Computed values

Crystal  Space group  Case  Method  Remark  Result
FeGe3Pr  I4mm  -  PBEsol  -  density of states within about 0.4 eV of the Fermi level 1.647 states/eV per atom; spin polarisation near the Fermi level 72.65 %; largest spin moment on one atom 1.958 μB
AgHf4HgN2  P-3m1  2 + 2 superlattice  LDA+SOC  -  density of states within about 0.4 eV of the Fermi level 0.474 states/eV per atom
ordered PdPbSe0.5S0.5  Pc  2 + 2 superlattice  MS2  -  density of states within about 0.4 eV of the Fermi level 0.287 states/eV per atom
FeMgPt2  Pmmm  -  LDA  -  density of states within about 0.4 eV of the Fermi level 0.670 states/eV per atom; spin polarisation near the Fermi level -53.94 %; largest spin moment on one atom 2.870 μB
CoPt2W  Ama2  -  HISS  -  density of states within about 0.4 eV of the Fermi level 0.413 states/eV per atom; spin polarisation near the Fermi level 9.07 %; largest spin moment on one atom 2.280 μB
Mo2IrCo  I4/mmm  -  N12  -  density of states within about 0.4 eV of the Fermi level 0.692 states/eV per atom
AgCaMgSr  P-1  2 + 2 superlattice  vdW-DF-cx  -  density of states within about 0.4 eV of the Fermi level 0.766 states/eV per atom
Fe2MnPt2Ni  P4mm  -  PBEsol  not the ground state  density of states within about 0.4 eV of the Fermi level 0.888 states/eV per atom; spin polarisation near the Fermi level -25.70 %; largest spin moment on one atom 3.429 μB
La2N4VW  Pmma  2 + 2 superlattice  HSE06  -  density of states within about 0.4 eV of the Fermi level 0.277 states/eV per atom
B2In  P6/mmm  -  PBEsol  -  density of states within about 0.4 eV of the Fermi level 0.266 states/eV per atom; shear modulus (Hill average) 60.93 GPa; Young's modulus (Hill average) 157.2 GPa; elastic constant C11 349.0 GPa; elastic constant C12 85.03 GPa; elastic constant C13 76.26 GPa
TiB  Pnma  -  LDA  -  density of states within about 0.4 eV of the Fermi level 0.567 states/eV per atom
InNb2PdV2  Cmmm  1 + 1 superlattice  PBEsol  -  density of states within about 0.4 eV of the Fermi level 0.866 states/eV per atom